{"formula": "wurtzite AlN", "sg": "P63mc", "case": "Ti on Al's site next to Zn on Al's site, charge 0, atom: Ti with 4 N at 1.87 to 1.94 Å, part of the defect", "xc": "r²SCAN ΔSCF", "remark": "such values missed their lab check, which had only other elements", "Ti 2p core-level shift with respect to Ti_Al in the +1 charge state [eV]": -0.70, "initial-state contribution to the Ti 2p core-level shift relative to substitutional Ti on the Al site in charge state +1 [eV]": -0.68, "final-state relaxation contribution to the Ti 2p BE shift (reference: Ti on the Al sublattice at charge +1) [eV]": -0.02}
{"formula": "stack of ZrO2 (monoclinic, (010) orientation) between TiN(001) electrodes with its oxygen content raised by 5.5 atoms/nm²", "case": "Ti atom (bonded to 5 N at 1.96 to 2.19 Å and 1 Cl at 2.49 Å; bonded to the added Cl; 2.4 Å into the electrode from the electrode's outer plane) at Cl on N's site (in the electrode's outer plane) in a stack", "xc": "PBEsol ΔSCF on r²SCAN geometries", "remark": "atoms' shifts narrowly missed their lab check; one small model of the interface", "defect-induced shift in the Ti 2p binding energy of the same atom [eV]": -0.22, "Ti 2p ΔBE, initial-state part (with defect minus without, same atom) [eV]": -0.22, "final-state (screening) contribution to the Ti 2p binding energy shift relative to the same atom in the defect-free structure [eV]": 0.00}
{"formula": "4H-silicon carbide", "case": "Ti–P defect pair (TiSi–PSi), 4H polytype, charge +1, on the Si site with 4 C at 1.88 to 1.89 Å, atom: Ti with 4 C at 1.99 to 2.05 Å, part of the defect", "xc": "HSE06 ΔSCF on r²SCAN geometries", "remark": "such values missed their lab check, which had only other elements", "Ti 2p core-level shift with respect to Ti_Si in the 0 charge state [eV]": 0.48}
{"formula": "beta-gallium oxide", "sg": "C2/m", "case": "Ti–Be defect pair (TiGa–BeGa), charge 0, on the Ga site with 4 O at 1.84 to 1.87 Å and the Ga site with 6 O at 1.94 to 2.08 Å, atom: Ti with 6 O at 1.81 to 2.24 Å, part of the defect", "xc": "PBEsol ΔSCF on r²SCAN geometries", "remark": "such values missed their lab check, which had only other elements; less sure, as charge may have moved towards the hole", "Ti 2p core-level shift with respect to Ti_Ga in the +1 charge state [eV]": -0.58}